DFT results

Formula & System & Method & Shortest Al-Al distance within the cluster [Å] & Shortest distance to a surface Se atom [Å] & Net Bader charge on the cluster [e] & Net Hirshfeld spin moment on the cluster [μB] & Adhesion energy against the free cluster frozen in this shape (positive if bound) [eV] \\
\hline
a 6-atom Al cluster on monolayer MoSe2 & lowest flat-lying form & r2SCAN+rVV10 & 2.58 & 2.53 & 1.60 & 1.1 & 2.27 \\